We ran DD-r2SCAN + one-dimensional multiphonon theory with HSE06 coupling on interstitial iridium in beta-silicon nitride (spin-polarized, total moment 1 μB at charge state 0 and 0 μB at charge state -1) (remark: from an extrapolated curve; other routes probably dominate; such values missed their lab check badly, and real capture can be far faster) and found that its σp (direct multiphonon, 300 K, q = -1) is 3e-24 cm².
We ran r2SCAN with semicore states on an O atom (bonded to 2 In, 1 Ga and 1 Zn at 1.95 to 2.32 Å) in amorphous In-Ga-Zn oxide (In:Ga:Zn = 5:1:3) (defect-free, quenched sample 1) (remark: such values missed their lab check; a learned potential made the glass) and found that its ¹⁷O C_Q is 1.34 MHz.
We ran transition-state theory on ωB97M-V//r2SCAN+rVV10 with a CCSD(T) cluster correction on the reaction O-Si(SiCl3)Cl2* + H2O → O-Si(SiCl3)Cl(OH)* + HCl (co-reactant's ligand exchange; following O-H* + Si2Cl6 → O-Si(SiCl3)Cl2* + HCl; the grafted Si is bonded to one O of the surface; SiCl3 = trichlorosilyl) on amorphous SiO2 with 4.1 OH per nm² (1.45 nm² cell) (remark: r2SCAN+rVV10 missed its lab check on barriers; a higher saddle may lie on the way; one patch of a glass that a learned potential made) and found that its lg(k/s⁻¹), adsorbed state → TS, at 300 °C is 5.0 and its lg(k/s⁻¹), adsorbed state → TS, at 400 °C is 5.9.
We ran rev-vdW-DF2 on the CH3C(C)O adsorbate on Ru(0001) and found that its minimum adsorbate–surface C–Ru distance is 2.00 Å, its minimum adsorbate–surface O–Ru distance is 2.10 Å, its longest C–C bond in the adsorbed species is 1.50 Å, its d(C–H) in the adsorbate is 1.10 Å and its d(C–O) in the adsorbate is 1.33 Å.
We ran HISS on a-Ga-Zn-O (Ga:Zn = 1:1) containing an O_i defect (at a site where it rests at charge 0 as a peroxide ion, with O bonded to Ga at 1.94 Å, Zn at 2.05 Å, Zn at 2.06 Å, and O bonded to Zn at 1.95 Å, Zn at 2.33 Å, Zn at 2.41 Å) (remark: a learned potential made the glass; not checked against measurements, and a related check on crystals missed; a single hole may be bound too weakly; one site in one model) and found that its effective correlation energy U_eff is -0.48 eV.
We ran HSE06 on Ag on Pd's site beside a vacancy of Se in free-standing monolayer PdSe2 (pentagonal) (remark: a charge is only barely stable; such values missed their lab check) and found that its (0/+1) donor level above the valence band is 0.03 eV, its (0/+1) donor level below the conduction band is 2.18 eV and its absolute (+1/0) transition level (vacuum level = 0) is -5.94 eV.
We ran rev-vdW-DF2//r2SCAN+rVV10 on the reaction Mo(MeCp)(CO)2(NO) → O* + C8H7MoNO2* (Mo(MeCp)(CO)2(NO) = dicarbonyl(methylcyclopentadienyl)(nitrosyl)molybdenum) at a full inhibitor layer of butanethiol (bound by BuSH → C4H9* + S* + ½ H2; 2.7 per nm²), less one molecule per cell, on bare tungsten(110) (1.48 nm² surface unit cell) (remark: not checked against measurements; other bonds change too) and found that its ΔE_rxn (separated reactants → adsorbed products) is -8.33 eV.
When a lanthanum-on-tungsten substitution in 2H-tungsten disulfide is calculated with HSE06, the nearest-neighbour La–S distance, charge state 0 is 2.67 Å, the off-center distance of the La dopant, charge state 0 is 0.01 Å, the nearest-neighbour La–S distance, charge state -1 is 2.67 Å, the off-center distance of the La dopant, charge state -1 is 0.01 Å, the nearest-neighbour La–S distance, charge state -2 is 2.67 Å and the off-center distance of the La dopant, charge state -2 is 0.02 Å.
When a Si dangling bond (backed by three O) near the interface of SiO2 on Si(110) (model 2) (3.5 Å into the amorphous SiO2 from interface 1, total charge 0, reaction: Si• + H2 → Si-H + H) is calculated with HSE06 (remark: one path at one site in one model; this method missed its lab check), the energy barrier from the initial state to the transition state is 0.62 eV, the reverse barrier is 0.25 eV and the reaction energy is 0.37 eV.
We ran r2SCAN+rVV10//rev-vdW-DF2 on solid Ta(C5Me5)(CH2tBu)2(NtBu) (CH2tBu has SMILES CC(C)(C)[CH2-]) (molecular crystal, space group P21/c, Z = 4 in the primitive cell) (remark: the same calculation in rev-vdW-DF2 missed its lab check on differences between like compounds) and found that its sublimation energy at 0 K without ZPE is 142.7 kJ/mol and its enthalpy of sublimation at 298 K, estimated as the static sublimation energy minus 2RT is 137.8 kJ/mol.
When the reaction PH3(g) → PH2* + H* (dissociative adsorption; PH2 goes to the Si atom and H to the As atom) at the two atoms of one dimer (bare Si and bare As) on adsorbate-free Si(001)-(2×1) (surface cell area 2.36 nm²) is calculated with r2SCAN+rVV10 (remark: not checked against measurements), the reaction energy relative to the separated reactants is -1.09 eV.
We ran r²SCAN on polar Pca2₁ ZrO2 with anion-site N at 3.12% and charge-compensating O vacancies at 1.56% of the O sites (0% biaxially strained (111) film, modeled with a cell of Zr32O61N2) (remark: not checked against measurements) and found that its a is 5.281 Å, its b-axis lattice constant is 5.083 Å and its unit-cell edge c is 5.111 Å.
We ran a collision-limit estimate on ωB97M-V//PBE0-D3(BJ) on the gas-phase reaction Hf(OiPr)4 → Hf(OiPr)3 + OiPr (remark: not checked against measurements) and found that its upper bound on log10(k∞/s⁻¹) at 200 °C is -34.4, its upper bound on log10(k∞/s⁻¹) at 300 °C is -24.7 and its upper bound on log10(k∞/s⁻¹) at 400 °C is -18.0.
When the recoil ejection of F from the surface of fluorinated m-HfO2(-111) (18.3 F/nm²) (F knocked outward at 0° to the surface normal, starting 0.78 Å below the highest atom, 2 F-Hf bonds to the substrate, 1.31 nm² supercell at 0 K) is calculated with r2SCAN molecular dynamics (remark: not checked against measurements), the estimated residual outward kinetic energy of F after escape, for a recoil energy of 8.674 eV is 0.48 eV and the estimated residual outward kinetic energy of F after escape, for a recoil energy of 10.46 eV is 2.37 eV.
We ran ωB97M-V//ωB97X-D3(BJ) on the reactant complex of the gas-phase ligand exchange Cu(acac)2 + BH3 → CuH(acac) + BH2OC(CH3)(CHC(CH3)(O)) (doublet; acac: acetylacetonate) (remark: not checked against measurements) and found that its H_rel (298 K, separated reactants as zero) is -82.1 kJ/mol.
We ran r²SCAN on an O atom (bonded to 3 Ga; 3.06 Å from the defect) at an O vacancy holding one H (charge -1; as H on metal; the missing O was bonded to 2 In and 1 Ga; nearest metals Ga at 1.6 Å, In at 2.1 Å, In at 2.7 Å, Ga at 3.5 Å and Ga at 3.6 Å) in a-InGaZnO4 obtained at a quenching rate of 270 K ps⁻¹ (remark: not checked against measurements; a learned potential made the glass; it may ionize in a larger cell; metals trap two of the electrons, and in HSE06 such forms are almost never as stable as charge +1; without the cell's charged background, about 0.2 eV higher per unit of positive charge; with the core hole its sign may differ) and found that its initial-state O 1s core-level binding energy shift relative to the O average in the defect-free film is 0.43 eV and its initial-state ΔBE(O 1s) vs. the same atom without the defect is -0.47 eV.
We ran r2SCAN+rVV10//rev-vdW-DF2 on bond scission in CHCHCC* to give CHCHC* and C* on a β-Mo2N(001) slab terminated by Mo and N atoms (remark: not checked against measurements) and found that its ΔE_rxn (species adsorbed separately) is -0.17 eV.
We ran rev-vdW-DF2 on gaseous Mo(C11H19N2)2(NtBu)2 (C11H19N2 has SMILES CC(C)(C)c1cc(C(C)(C)C)[n-]n1) (from the crystal with space group P21/c, 4 formula units per primitive cell) and found that its dipole moment is 1.37 D and its average molybdenum–nitrogen bond length is 2.048 Å.
When gaseous IrH(PF3)2 (name: hydridobis(trifluorophosphine)iridium) is calculated with binary-encounter-Bethe (BEB) theory on Hartree-Fock orbitals with an ωB97M-V threshold (remark: not checked against measurements; Hartree-Fock's electronic state may differ from DFT's), the total electron-impact ionization cross section Q_ion(70 eV) is 15.8 Å², the total electron-impact ionization cross section Q_ion(100 eV) is 16.3 Å², the total electron-impact ionization cross section Q_ion(200 eV) is 14.3 Å², the total electron-impact ionization cross section Q_ion(500 eV) is 9.19 Å² and the total electron-impact ionization cross section Q_ion(1000 eV) is 5.78 Å².
We ran HSE06 on r2SCAN+rVV10 geometries on zinc blende Al0.67Sc0.33N with Ga on 16.7% of the cation sites (stress-free, one quasi-random Al24Sc16Ga8N48 cell) (remark: not checked against measurements) and found that its ΔE_VBM with respect to the wurtzite phase (aligned at anion sites) is -0.18 eV and its conduction band minimum relative to that of the wurtzite phase, anion-aligned is -0.67 eV.
When C2H5_ads → CH3CH_ads + H_ads on silicon-terminated tetragonal WSi2(112) is calculated with harmonic transition-state theory on RPBE//rev-vdW-DF2 (remark: the barrier may be too low, as DFT didn't follow the whole path), the decadic logarithm of the forward rate coefficient in s⁻¹ at 200 °C is -5.4, the decadic logarithm of the forward rate coefficient in s⁻¹ at 300 °C is -2.3 and the decadic logarithm of the forward rate coefficient in s⁻¹ at 400 °C is -0.1.
We ran transition-state theory on optB88-vdW//r2SCAN+rVV10 on MoCl5 adsorbed on a full inhibitor layer of trimethylamine (bound by NMe3 → C3H8N* + ½ H2; 3.3 per nm²) on bare molybdenum(110) (1.54 nm² supercell, gas pressure 10 Pa) (remark: not checked against measurements; the inhibitors move aside, over an unknown barrier; with estimated vibrations) and found that its log10(θ) at adsorption-desorption equilibrium for the intact molecule, 400 °C, reactions ignored is 0.0.
When H_O in a-InGaO (In:Ga = 1:1) (charge 0, H coordinated to Ga at 1.60 Å, nearest-neighbour O of H at 2.67 Å) is calculated with r²SCAN (remark: a learned potential made the glass), the net Bader charge of H is -0.44 e.
When a gallium dangling bond back-bonded to three nitrogen atoms near the interface of SiO2 on polar Al0.25Ga0.75N faces (0.6 Å into the Al0.25Ga0.75N from interface 1, the metal face, (0001), of Al0.25Ga0.75N against SiO2, total charge 0, reaction: Ga• + HF → Ga-F + H) is calculated with RPBE (remark: one path at one site in one model; the released atom ends up bonded, not free; an end point may not be fully relaxed; the path dips below its end; not checked against measurements), the reaction energy is -0.88 eV.